| Compound | Space group | Case | Method | Remark | Magnetic moment [μB per atom] |
|---|---|---|---|---|---|
| MnPt2Sn4 | R-3m, No. 166 | - | DFT (r2SCAN) | - | 0.56 |
| VWRu | P4/nmm, No. 129 | (100) face, 4.5 Å film | LDA+SOC | - | 0.10 |
| CdVO3 | Pnma, No. 62 | (100) face, 7.1 Å film | PBEsol+SOC | - | 0.20 |
| PuOF | P4/nmm, No. 129 | - | BEEF-vdW | - | 1.67 |
| NdAlSi2 | P-3m1 | - | HSE12 | - | 0.78 |
| Fe2Pt | I41/amd | (001) surface, 5.6 Å film | EV93 | - | 2.12 |
| IrNiO4 | - | (010) surface slab, about 12 Å thick ({110} on the underlying tetragonal axes) | DFT (r2SCAN) | - | 0.20 |
| K2CuVS4 | Fddd, No. 70 | (100) face, 4.0 Å film | DFT (r2SCAN) | - | 0.25 |
| Co3Ir3Cu2Al6 | Pm, No. 6 | - | hybrid DFT (HSE06) | - | 0.50 |
| Ni5Al | P-62m, No. 189 | (10-10) face, 14.9 Å film | DFT (PBEsol) | - | 0.22 |
| RuNi2Cu | R3m | (11-20) surface, 3.8 Å film | DFT (PBEsol) | doubtful | 0.35 |
| Ti3Ir2CoIn2Al | Amm2 | - | DFT-LDA | - | 0.03 |